Simulation summary

formula; symmetry; case; theory; result
Ni3Au2In2; R-3m; 197Au Mössbauer spectrum; r²SCAN; "quadrupole splitting (Au) -1.01 mm/s; field gradient Vzz (Au) -9.54 ×10²¹ V/m²; field gradient's asymmetry (Au) 0.00"
La5Ir2Sb; I4/mcm; 193Ir Mössbauer spectrum; r²SCAN; "quadrupole splitting (Ir) 0.91 mm/s; field gradient Vzz (Ir) 5.15 ×10²¹ V/m²; field gradient's asymmetry (Ir) 0.97"
Ga₃Ir₂La₃; C2/m; 193Ir Mössbauer parameters; r²SCAN; "quadrupole splitting (Ir) 8.29 mm/s; field gradient Vzz (Ir) 51.9 ×10²¹ V/m²; field gradient's asymmetry (Ir) 0.46"
UAuTlS₃; Cmcm; 197Au Mössbauer parameters; r2SCAN+rVV10; "quadrupole splitting (Au) -3.99 mm/s; field gradient Vzz (Au) -37.2 ×10²¹ V/m²; field gradient's asymmetry (Au) 0.25"